Simulation summary

crystal  symmetry  system  method  remark  result
Ga2InP3  I-4m2, No. 119  -  WC  -  calculated lowest direct bandgap 1.050 eV
H6NiPt  R-3, No. 148  -  SevenNet-l3i5 (machine-learned potential)  -  lowest q = 0 optical phonon frequency ν_opt (minus sign if imaginary) -521.7 cm-1
Al2As3GaInP  Pm, No. 6  -  AM05  -  formation energy referenced to the Pmm2 phases of GaAl3PAs3 and GaIn3PAs3 5.812 meV/atom
NaO2Rb  Imm2, No. 44  -  LDA  -  direction-averaged hole mass m_h (harmonic mean) 4.410 mₑ
vacancy-ordered double perovskite Br6Cs2Sn  Fm-3m, No. 225  -  r2SCAN  -  calculated energy band gap 1.82 eV
Li4CaBi2  R-3m  -  r2SCAN  -  direction-averaged hole mass m_h (harmonic mean) 0.217 mₑ
NiWO4  P2/c  +1.5% biaxial strain in the (010) plane, other dimensions held  PBEsol  not the ground state  total magnetic moment per atom 0.33 μ_B/atom
Sc2IrCu  Fm-3m  -  PET-OMAD-S (machine-learned potential)  -  longitudinal acoustic velocity (polycrystalline average) 4.689 km/s; speed of sound (shear waves, polycrystal) 2.340 km/s; Debye temperature from elastic constants 308.2 K
Cu2In2SbSn  P-4m2, No. 115  -  PBEsol  -  density of electronic states g(E) within roughly 0.2 eV on either side of the Fermi level 0.337 states/eV per atom; VRH shear modulus G 16.22 GPa; polycrystalline Young's modulus (Hill) 45.28 GPa; second-order elastic constant C11 93.78 GPa; second-order elastic constant C12 75.38 GPa; second-order elastic constant C13 50.94 GPa
Ag3FO4Te  P-43m, No. 215  -  HSE06  -  calculated lowest direct bandgap 2.125 eV
HfSnTi2  Cmcm, No. 63  -  PBEsol  -  lowest q = 0 optical phonon frequency ν_opt (minus sign if imaginary) 97.13 cm-1; λ 0.317; mean free path of electrons at 300 K 4.489 nm
Hf4GaSnN2  P-6m2  -  r2SCAN+SOC  -  formation enthalpy -1.15 eV per atom
Ni3Zn3Al  R-3m  -  rev-vdW-DF2  -  average volume per atom 13.2 Å^3/atom
FeHfSb2  P-3m1  -  PBEsol  -  average volume per atom 20.0 Å^3/atom
AlAs3In3Sb  R3m, No. 160  -  r2SCAN  -  lowest q = 0 optical phonon frequency ν_opt (minus sign if imaginary) 33.76 cm-1; isotropic average of the lattice thermal conductivity tensor at 300 K 12.43 W/m·K; lattice thermal conductivity perpendicular to the c axis at 300 K 14.30 W/m·K; isotopically pure lattice thermal conductivity κ_pure at 300 K, averaged over x, y and z 12.46 W/m·K
L21 AlCu2Ti  -  -3% uniaxial strain along [110]  vdW-DF2  -  lowest q = 0 optical phonon frequency ν_opt (minus sign if imaginary) 131.6 cm-1